Crystal  Symmetry  Theory  Result
LaBi3  Cmcm  r2SCAN+rVV10  imaginary part of the interband dielectric function at 0.5 eV 97; imaginary part of the interband dielectric function at 0.75 eV 54; imaginary part of the interband dielectric function at 1 eV 40; imaginary part of the interband dielectric function at 1.25 eV 30; imaginary part of the interband dielectric function at 1.5 eV 22; imaginary part of the interband dielectric function at 2 eV 15
cubic La3Y2Ga3O12  #230  DFT-r2SCAN  formation energy from the elements -3.2 eV/atom
monoclinic Rb5ICl4  #12  r2SCAN+rVV10  principal EFG component Vzz at the I site 3.45 ×10²¹ V/m²; EFG asymmetry parameter η at the I site 0.72; I quadrupolar coupling constant CQ (absolute value) 57.4 MHz; highest I NQR frequency 15.9 MHz
NiInTiS3  P21/m  DFT-r2SCAN  resistivity–mean free path product along the worst axis 153 ×10⁻¹⁶ Ω m²
monoclinic Hf2Te  #12  DFT-r2SCAN  DOS(EF) (with SOC) 0.60 per eV per atom
triclinic NiSe4S2Br2  #2  r2SCAN+rVV10  volume per atom 25 A^3/atom
CaPtAuGe2  P4/nmm  DFT-r2SCAN  spectral width of the hyperbolic regime 0.00 eV; mean imaginary part of the interband dielectric function from 800 to 2500 nm 29
monoclinic KAuPaTe4  #11  r2SCAN+rVV10  gold 5d density of states at the Fermi energy per eV per gold atom 0.027; protactinium 6d density of states at the Fermi energy per eV per protactinium atom 0.055; protactinium 5f density of states at the Fermi energy per eV per protactinium atom 1.08; tellurium 5s density of states at the Fermi energy per eV per tellurium atom 0.004; tellurium 5p density of states at the Fermi energy per eV per tellurium atom 0.079
monoclinic La3Rh2Au4  #12  DFT-r2SCAN  CIELAB lightness L* 77; redness (a*) -2; b* 7; chroma (C*ab) 7
cubic KCdF3  #221  DFT-r2SCAN  modulus of elasticity in shear 24.0 GPa; Young's modulus of elasticity 64.1 GPa; Poisson's ratio 0.34; density 4.10 g cm⁻³; bulk modulus of elasticity 65.8 GPa; universal anisotropy index A^U 1.8
MgHf4InC2  P-6m2  DFT-r2SCAN  average Bader volume of Mg 11.2 Å3; average Bader volume of Hf 19.1 Å3; average Bader volume of In 27.4 Å3; average Bader volume of C 14.2 Å3
monoclinic Hf2NiGa3  #8  DFT-r2SCAN  optical reflectivity R at 450 nm 47 %; optical reflectivity R at 550 nm 46 %; optical reflectivity R at 633 nm 48 %; optical reflectivity R at 650 nm 49 %